Computed values

## AuCuIn2Te4 (space group I-4)
PET-OMAD-S (machine-learned potential) results
formation energy from the elements: -0.18 eV per atom

## Ru2SrSiP (space group I4mm)
r2SCAN results
out-of-plane (c-axis) ρλ product: 12.94 10⁻¹⁶ Ω m²

## NbScO4 (space group P2_1/c)
WC results
remark: doubtful: it includes the strain energy of another functional's geometry
formation energy from the elements: -3.14 eV per atom

## Ru2Ga2Ge (space group P-3m1)
MACE-MPA-0 (machine-learned potential) results
second-order elastic constant C44: 39.76 GPa
isotropic Poisson ratio (VRH): 0.351
polycrystalline P-wave velocity: 4.767 km s⁻¹
transverse elastic wave velocity in the polycrystal: 2.284 km s⁻¹
Debye temperature from elastic constants: 302.8 K

## ZnRb2O2 (space group Ibam)
evGW0@r²SCAN results
calculated energy gap: 4.17 eV

## BiCo2K3O6 (space group C2/m)
HSE06 results
remark: not the ground state
largest normal-mode wavenumber at the simulation cell's Brillouin-zone center: 554.7 1/cm
highest spin moment of any atom: 2.718 μB

## Cu2NiCoRu2Ti6 (space group I4mm)
SCAN results
electronic DOS in a window of about ±0.4 eV centered on the Fermi energy: 0.861 states/eV per atom

## AgInTe2 (space group I-42m), -1% biaxial strain in the (110) plane
r2SCAN results
minimum optical phonon frequency ω_min at the Γ point (imaginary modes negative): 31.76 1/cm
average high-frequency dielectric constant: 7.874
static refractive index n(0) averaged over directions: 2.806
experimental value: unstrained AgInTe2 (I-42d): electronic permittivity 11.9 (298 K); unstrained AgInTe2 (chalcopyrite, I-42d): refractive index 3.4